First-principles data

Calculations on In in place of one Ni atom 3.8 Å below the Si-terminated NiSi2(111) surface with rev-vdW-DF2 (remark: metastable, as a structure with a displaced host atom lies over 1 eV lower) yield a h_In above the clean-surface top atomic plane of -3.56 Å, an In displacement from the ideal lattice site of 0.25 Å, a minimum In–Si interatomic distance of 2.61 Å, an AIM atomic charge q_In of 0.05 e and a maximum host-atom displacement Δr_max of 0.62 Å.